substitutional O at the C site near the interface between SiO2 and the polar faces of 4H-SiC, 0.5 Å into the 4H-SiC from interface 1, the Si face, (0001), of 4H-SiC against SiO2, at a site bonded to 4 Si / r²SCAN (remark: one site in one model; its depth differs with its charge; the same calculation in HSE06 missed its lab check) / effective correlation energy U_eff at charge state +1: 0.58 eV
m-HfO2, iron in an interstitial position, in its lowest form at each charge / r²SCAN (remark: not checked against measurements) / trap level E_t − E_v (1+/2+): 2.55 eV / pressure derivative of the (+2/+1) level position above the valence-band maximum: 4 meV/GPa / pressure dependence of the (+2/+1) level depth below E_C, d(E_C − E_T)/dP: 1 meV/GPa
Ti3SiC2 in P6_3/mmc, substitutional gallium on the silicon site / r²SCAN / Bader charge on Ga: -0.77 e / magnetic moment on the Ga atom: 0 Bohr magnetons / relaxation volume: 2.8 Å³ / closest Ga-Ti contact: 2.72 Å / closest Ga-Si contact: 3.03 Å
InAs in F-43m, in shear on (001) along [110], other stresses relaxed / r²SCAN / relative change in shear-plane spacing at 1.4% shear strain: 0.0 % / relative change in shear-plane spacing at 3.5% shear strain: 0.1 % / relative change in shear-plane spacing at 7% shear strain: 0.5 % / relative change in shear-plane spacing at 10.5% shear strain: 1.0 % / relative change in shear-plane spacing at 14% shear strain: 1.8 % / relative change in shear-plane spacing at 17.5% shear strain: 2.6 %
PtAl2 in Fm-3m, fluorine in an interstitial position, most stable site, F next to 2 Al, host Pt displaced off the lattice sites, F taken from F2 gas / PBEsol on rescaled r2SCAN geometries (remark: not checked against measurements; the lowest interstitial has a host atom off its site, which may take a high barrier to reach; in the undisturbed crystal it would dissolve less, bind to vacancies more strongly and perhaps move faster) / solution energy E_sol excluding zero-point energy: -2.19 eV / energy of dissolution (r2SCAN ZPVE included): -2.18 eV
bare Si0.5Ge0.5(100), with buckled dimers (p(2×2)), Cl atom (in Cl3Ti; bonded to Ti) of reacted TiCl4 (split into Cl3Ti (on Ge and Si) and Cl (on Si)), coverage 0.82 per nm² / r2SCAN on r2SCAN+rVV10 geometries (remark: one random arrangement of the alloy; other products may be lower) / Cl Bader charge (ground state): -0.52 e
(111) face of bare platinum, ordered monolayer of the phosphonic acid C10H6F17O3P (R-PO(OH)2 → RPO3H* + ½ H2, R = 1H,1H,2H,2H-perfluorodecyl), 2.5 molecules per nm², 1 per cell / rev-vdW-DF2 (remark: not checked against measurements) / reaction energy per molecule relative to the uncoated surface and gas-phase molecules (negative = favorable): -1.38 eV / SAM formation energy per area vs the unfunctionalized surface and gas-phase precursor (favorable when negative): -3.4 eV/nm² / work function of the surface without the monolayer: 5.97 eV
Pt(OH)Cl(CO)2 + H2O → Pt(OH)2(CO)2 + HCl (gas-phase protonolysis) / ωB97X-D3(BJ) / Pt-O bond length in the first product (bond formed by the reaction): 1.94 Å / Mayer bond order of the new Pt-O bond in the first product: 0.87 / Hirshfeld partial charge on the Pt atom of the first product: 0.40 e / length of the newly formed H–Cl bond in the second product: 1.28 Å / BO_Mayer(H–Cl) of the new bond in product 2: 0.99